Calculated properties

HSE06 on r²SCAN geometries run on amorphous In-Ga-Zn oxide (In:Ga:Zn = 2:3:1), O atom (bonded to 1 In and 2 Ga; 3.60 Å from the defect) at an O vacancy (charge 0; the missing O was bonded to 1 In and 2 Ga; nearest metals Ga at 1.6 Å, Ga at 1.6 Å, In at 2.3 Å, Ga at 3.5 Å and Ga at 3.8 Å) (remark: such values missed their lab check; a learned potential made the glass) finished: ¹⁷O NMR quadrupolar coupling parameter C_Q = 4.53 MHz
LAK on r²SCAN geometries run on amorphous In-Ga-Zn oxide (In:Ga:Zn = 5:1:3), In atom (with a share of the trapped electrons; neighbours O at 2.14, 2.26, 2.28, 2.34 and 2.39 Å; nearest metal In at 2.86 Å; 2.01 Å from the defect) at an O vacancy holding one H (charge -1; as H on metal; the missing O was bonded to 3 In and 1 Zn; nearest metals In at 2.0 Å, In at 2.0 Å, Zn at 2.3 Å, In at 2.5 Å and In at 3.7 Å) (remark: such values missed their lab check, which had only other elements; a learned potential made the glass; it may ionize in a larger cell; metals trap two of the electrons, and in HSE06 such forms are almost never as stable as charge +1) finished: quadrupole coupling constant C_Q of ¹¹⁵In = -251 MHz, quadrupolar asymmetry = 0.34